DFT results

| Compound | Space group | Functional | Formation energy [eV/atom] |
|---|---|---|---|
| Ag$_{5}$Pt | Pmmm, orthorhombic | DFT-LDA | 0.01 |
| Cu$_{2}$HgGeSSe$_{3}$ | Cm, monoclinic | r2SCAN+SOC | -0.33 |
| LiTcF$_{6}$ | Fm-3m, cubic | MS1 | -2.20 |
| CsY$_{2}$TlSe$_{4}$ | P-6m2, hexagonal | DFT (PBEsol) | -1.57 |
| MgZn3S4 | Amm2 | r2SCAN-L | -1.10 |
| Ca4Sn2SeS7 | Pm | r2SCAN meta-GGA | -1.60 |
| K$_{3}$BrI$_{2}$ | P-3m1, trigonal | PBEsol+D3(BJ) | -1.88 |
| ZnTlAlSeS$_{2}$Te | P1, triclinic | r2SCAN meta-GGA | -0.68 |
| Nb3WO8 | R3m | r2SCAN+D3(BJ) | -2.32 |
| GeSi$_{3}$C$_{3}$Sn | Cm, monoclinic | r2SCAN+SOC | 0.26 |
| Zr$_{4}$CuPdAs$_{6}$ | I-42m, tetragonal | r2SCAN+SOC | -0.88 |
| Ba2P | Pnnm | DFT (PBEsol) | -0.81 |